Calculated properties

crystal & symmetry & case & theory & remark & result \\
\hline
NbCu2 & P6/mmm & (11-20) surface, 4.2 Å film & r2SCAN & - & surface energy γ 2.2 J m-2 \\
KBaVF6 & P3m1, trigonal & - & PBEsol+SOC & - & largest on-site spin moment 1.817 μB; maximum absolute local orbital moment 0.032 μB \\
RuRh2 & P-3m1, trigonal & - & MS-PBEl & - & electronic DOS in a window of about ±0.2 eV centered on the Fermi energy 1.023 states/eV per atom; average vF 5.586 10⁵ m/s \\
Ti4RuNi3Si4 & Pm, monoclinic & neutral Ru-on-Ti antisite (Ru_Ti) (site 1 of 4), supercell of 24 atoms & TM & - & electronic DOS in a window of about ±0.4 eV centered on the Fermi energy 0.665 states/eV per atom \\
HfFePd6 & P63/mmc, hexagonal & neutral Pd vacancy (V_Pd) (site 2 of 2), 32 atoms per supercell, pure elements as reference & PET-OMat-S (machine-learned potential) & - & formation enthalpy 1.8 eV \\
ZrCuGaGe & P4/nmm, tetragonal & Li dopant on a Cu site (Li_Cu), sublattice concentration 1/8 & HSE06 & - & energy of substitution -0.1 eV \\
Cd3Zn4S7 & Cm & neutral S vacancy (site 4 of 7), 28-atom cell, from the pure elements & r²SCAN+D3(BJ) & - & formation enthalpy 2.9 eV \\
Ca2Sc2Sb2P & I4/mmm & (100) surface, 12.1 Å film & PBEsol & - & electronic DOS in a window of about ±0.2 eV centered on the Fermi energy 0.671 states/eV per atom \\
TaW2Mo & F-43m, cubic & neutral Ta vacancy (V_Ta), supercell of 32 atoms & PBEsol & - & electronic DOS in a window of about ±0.4 eV centered on the Fermi energy 0.596 states/eV per atom \\
Pt2NiGe4(11-20) & R-3m, rhombohedral & slab thickness = 9.8 Å & PBEsol & - & electronic DOS in a window of about ±0.2 eV centered on the Fermi energy 0.465 states/eV per atom \\
In5AlAs6 & Pm, monoclinic & neutral interstitial As (As_i), 24 atoms per supercell, pure elements as reference & PET-OMAD-S+D3(BJ) (machine-learned potential) & - & formation enthalpy 2.5 eV \\
Cu3BiS4 & I-42m & neutral Bi vacancy, 32-atom cell & AM05 & - & electronic DOS in a window of about ±0.4 eV centered on the Fermi energy 0.697 states/eV per atom \\
YMn7O12 & Im-3, cubic & Pt dopant on a Mn site (Pt_Mn) (4-fold site), sublattice concentration 1/14 & r2SCAN & not the ground state; doubtful: it includes the strain energy of another functional's geometry & energy of substitution 3.4 eV \\
MgIr4 & I4/m & (110) surface, 17.2 Å film & HSEsol & - & electronic DOS in a window of about ±0.2 eV centered on the Fermi energy 0.477 states/eV per atom \\
SnS & P4/m, tetragonal & Sb dopant on a S site (Sb_S) (site 1 of 2), sublattice concentration 1/16 & rev-vdW-DF2 & doubtful: it includes the strain energy of another functional's geometry & energy of substitution 1.7 eV \\
YTaN2 & R-3m, rhombohedral & Lu dopant on an Y site (Lu_Y), sublattice concentration 1/7 & HSE06 & - & energy of substitution 0.0 eV \\
CaSiN2 & I-42d, tetragonal & - & PBEsol & - & elastic stiffness constant C13 109.4 GPa; elastic stiffness constant C33 133.4 GPa; elastic stiffness constant C44 110.4 GPa; Voigt-Reuss-Hill Poisson ratio ν_VRH 0.270; polycrystalline longitudinal elastic wave velocity vl 8.561 km/s; polycrystalline shear wave velocity 4.809 km/s \\
YCuO3 & Pbcm, orthorhombic & Hg dopant on a Cu site (Hg_Cu), sublattice concentration 1/8 & DD-r²SCANH & - & calculated widest DOS gap near the Fermi level EF 1.836 eV; calculated ε(lowest unoccupied) − ε(highest occupied) 1.836 eV; total magnetic moment per cell 1 μB; largest on-site spin moment 0.250 μB \\
Nb5In2(100) & C2/m, monoclinic & slab thickness = 9.9 Å & PET-OMAD-S (machine-learned potential) & - & surface energy γ 2.0 J m-2 \\
alpha-cristobalite AlPO4(110) & - & slab thickness = 10.2 Å & PBEsol & - & E_vac − E_VBM 8.2 eV \\
NbRh & Pmma, orthorhombic & - & r²SCAN+rVV10 & - & electronic DOS in a window of about ±0.4 eV centered on the Fermi energy 0.836 states/eV per atom \\
KMnSbCl6 & P312, trigonal & neutral interstitial K (K_i), supercell of 27 atoms & HSE06 & - & calculated widest DOS gap near the Fermi level EF 2.446 eV; calculated ε(lowest unoccupied) − ε(highest occupied) 1.711 eV; total magnetic moment per cell 14 μB; largest on-site spin moment 4.562 μB \\
BaPtGa2 & R-3m, rhombohedral & - & SevenNet-l3i5 (machine-learned potential) & without LO-TO splitting & highest phonon wavenumber at q = 0 (without LO–TO splitting) 137 1/cm \\
CaTiN2 & Pmmn, orthorhombic & - & r²SCAN+D3(BJ) & - & calculated widest DOS gap near the Fermi level EF 1.057 eV; calculated ε(lowest unoccupied) − ε(highest occupied) 1.057 eV \\